Simulation summary

the gas-phase dissociation SeCl(NMe2) → SeCl + NMe2 was studied in PBE0-D3(BJ)//ωB97X-D3(BJ) (remark: not checked against measurements), where its dissociation energy at 0 K equals 2.27 eV.

Ge–H bond breaking by F⁻ attack on GeH2(SiH3)-H in water (cluster model for SiGe) (adduct-free direct pathway, 1 M etchant, 3 added explicit waters) was studied in LC-ωPBE-D3(BJ)/SMD//B3LYP-D4 (remark: this method missed its lab check), where its Gibbs free energy of the reactant complex relative to the separated reactants at 25 °C equals 34.3 kJ/mol, its ΔG‡ vs. separated reactants (Ge–F formation, Ge–H cleavage, H transfer, 25 °C) equals 186.6 kJ/mol and its ΔG of the product complex vs. separated reactants (25 °C) equals 58.1 kJ/mol.

Within r2SCAN-D4/SMD//B3LYP-D4, hydrolytic Si–N scission by liquid H2O in a Si(NHSiH3)(NH2)2-NH2 cluster representing silicon nitride (microsolvated by 3 additional waters, in pure water, associative channel, not the lowest located) (remark: this method missed its lab check; ωB97M-V's Si-N barriers are far below those from measured etch rates) is found to have a Gibbs free energy of activation ΔG‡ at 25 °C for the greatest climb from the reactants or any previously reached minimum of 65.9 kJ/mol.

Within HSE06+rVV10 on r2SCAN+rVV10 geometries, single W atom on suspended pristine single-layer h-BN, 2% biaxial tension applied (remark: the same calculation in r2SCAN+rVV10 missed its lab check; the top is a crossing of two electronic states) is found to have a transition-state energy relative to the isolated atom, for passage through the sheet of 3.97 eV.